{"compound": "bare Mo(110)", "system": "reaction C4H10N* → C4H8 + NH2* at a full inhibitor layer of butylamine (bound by BuNH2 → C4H10N* + ½ H2; 5.9 per nm²), 1.54 nm² cell", "method": "transition-state theory on optB88-vdW//r2SCAN+rVV10", "remark": "r2SCAN+rVV10 missed its lab check on layers' densities and losses; a lower path may exist; with estimated vibrations", "log10[k₊ (s⁻¹)] for the forward reaction at 250 °C": -0.4}